titanium platinum aluminum antimonide Ti2Pt2AlSb (P-4m2, no. 115), (100) face
functional: DFT (r2SCAN)
surface energy: 1.84 J/m2

lithium aluminum carbide LiAlC (P4/nmm, no. 129), (102) face
functional: DFT (r2SCAN)
remark: perhaps lowered by a distortion
surface energy: 1.06 J/m2

Cd4SeS3 (Pmn21), (100) surface
functional: r²SCAN+rVV10
surface energy: 0.52 J/m2

iron gallium silicide Fe3GaSi2 (P6/mmm, no. 191), (10-10) face
functional: DFT (r2SCAN)
surface energy: 1.83 J/m2

(01-18) LaY3ON3 surface (R3m, no. 160)
functional: r²SCAN+rVV10
surface energy: 1.29 J/m2

Ta3Ru8Al5 intermetallic (Pm-3m, no. 221), (211) face
functional: DFT (r2SCAN)
surface energy: 3.12 J/m2

LaCu3 intermetallic (Immm, no. 71), (150) face
functional: r²SCAN+rVV10
surface energy: 1.39 J/m2

potassium terbium sulfide KTbS2 (R-3m, no. 166), (10-17) face
functional: DFT (r2SCAN)
surface energy: 0.51 J/m2

Bi2Te3 (P63mc), (0001) surface
functional: r²SCAN+D4
surface energy: 0.12 J/m2

thallium lanthanum tungsten oxide TlLaW2O8 (I-4, no. 82), (112) face
functional: DFT (r2SCAN)
surface energy: 0.37 J/m2

lanthanum scandium oxide LaScO3 (R3c, no. 161), (11-20) face
functional: DFT (r2SCAN)
surface energy: 1.21 J/m2

Ba2SnS4 (P21/c), (110) surface
functional: r²SCAN+rVV10
surface energy: 0.40 J/m2

molybdenum zinc silicide Mo2ZnSi2 (P4/mbm, no. 127), (100) face
functional: DFT (r2SCAN)
surface energy: 2.02 J/m2

CuAl3O6 (R3), (10-14) surface
functional: r²SCAN+U
surface energy: 1.58 J/m2

molybdenum oxide MoO3 (P6_3/m, no. 176), (21-30) face
functional: r²SCAN+U
surface energy: 0.35 J/m2

copper sulfide Cu7S4 (P-43m, no. 215), (210) face
functional: DFT (r2SCAN)
remark: perhaps lowered by a distortion
surface energy: 0.34 J/m2

platinum rhodium silicide Pt2RhSi (Cmcm, no. 63), (021) face
functional: DFT (r2SCAN)
surface energy: 1.87 J/m2

yttrium scandium selenide YScSe3 (R3c, no. 161), (0001) face
functional: DFT (r2SCAN)
surface energy: 0.35 J/m2

holmium erbium boride HoErB8 (Cmmm, no. 65), (021) face
functional: r²SCAN+rVV10
surface energy: 2.37 J/m2

TiVO4(OH) (P2_1/c, no. 14), (110) face
functional: r²SCAN+U
surface energy: 0.59 J/m2

(11-22) Dy3(SeO3)4F surface (P6_3mc, no. 186)
functional: DFT (r2SCAN)
remark: may be polar
surface energy: 0.69 J/m2

yttrium magnesium silicide Y6Mg5Si4 (Immm, no. 71), (110) face
functional: DFT (r2SCAN)
surface energy: 0.90 J/m2

(210) Hf2SiN4 surface (Fd-3m, no. 227)
functional: DFT (r2SCAN)
surface energy: 1.51 J/m2

(01-12) delafossite AgRhO2 surface (R-3m, no. 166)
functional: DFT (r2SCAN)
surface energy: 1.18 J/m2

Ti4Mo3Co intermetallic (R-3m, no. 166), (01-15) face
functional: DFT (r2SCAN)
surface energy: 2.42 J/m2

(101) ZrTaIr2SnSb surface (P-4m2, no. 115)
functional: DFT (r2SCAN)
remark: may be polar
surface energy: 1.88 J/m2

RbBa2Sr2Ca2H5S4 (I4/mmm), (114) surface
functional: DFT (r2SCAN)
surface energy: 0.41 J/m2

(11-2) GdBi8Ge7SbTe19 surface (Cm, no. 8)
functional: r²SCAN+rVV10
surface energy: 0.38 J/m2

BaSiSe2S (Pnma), (001) surface
functional: DFT (r2SCAN)
surface energy: 0.31 J/m2

MgFeIr2 intermetallic (Fm-3m, no. 225), (110) face
functional: DFT (r2SCAN)
surface energy: 2.23 J/m2

ZrCuH (P4/nmm), (111) surface
functional: DFT (r2SCAN)
surface energy: 1.80 J/m2

Pd5CuAu3In intermetallic (C2/m, no. 12), (001) face
functional: DFT (r2SCAN)
surface energy: 1.04 J/m2